Simulation summary

N diffusion in bulk hcp Ru by r2SCAN (remark: this method missed its lab check) => migration barrier of the interstitial N 1.01 eV
α-cristobalite SiO$_{2}$(101) with 4.9 Q³ silanols/nm², C atom (in C10H25HfN2O; bonded to O and 3 C) of the adsorbed product of the step O-Hf(NEtMe)3* + tBuOH → O-Hf(NEtMe)2(OtBu)* + HNEtMe (earlier: Hf(NEtMe)4 binds at O-H and loses NEtMe as HNEtMe), adsorption density 0.61 nm⁻² by r²SCAN+rVV10 (remark: the product may have lower forms) => bond distance R(C–O) 1.44 Å, minimum C–C bond length 1.52 Å, longest C-C bond distance 1.53 Å, height relative to the topmost heavy atom of the surface before adsorption 2.3 Å